Simulation summary

Crystal & Symmetry & Method & Volume per atom [Å^3/atom] \\
\hline
Ge$_2$SbGaSe$_5$ & No. 156 & LDA & 22.1 \\
Zn$_4$PbMgS$_6$ & No. 160 & LDA & 21.0 \\